{"formula": "ScTaO4 (scandium tantalate)", "sg": "Cmmm, No. 65", "case": "neutral O vacancy defect, O-rich", "xc": "DFT-r2SCAN", "ΔE_f [eV]": 6.89}
{"formula": "Cu2O8Sr5", "sg": "I4/mmm, No. 139", "case": "neutral O vacancy defect, O-rich", "xc": "r2SCAN+rVV10", "ΔE_f [eV]": 2.75}
{"formula": "MgTe3Zn2", "sg": "Cc, No. 9", "case": "neutral Zn vacancy defect, Zn-rich", "xc": "r2SCAN+rVV10", "ΔE_f [eV]": 2.90}
{"formula": "Ag2HgSe2SnTe2", "sg": "C2, No. 5", "case": "neutral Ag vacancy defect, Ag-rich", "xc": "r2SCAN+rVV10", "ΔE_f [eV]": 0.32}